DFT results

1. [Cd(C2H7NO)(OH)(H2O)4]+ in aqueous media, octahedral, singlet, ligand bound by 1 amine N, protonated at alcohol O; ligand, in any protonation state: ethanolamine: ωB97M-V/SMD//B3LYP-D4 with no outer waters Cd–ligand Wiberg bond order (amine N donor) 0.17, Cd-OH bond order (Wiberg) 0.19, minimum Cd–water Wiberg bond order 0.08, largest Wiberg index between cadmium and any aqua ligand 0.09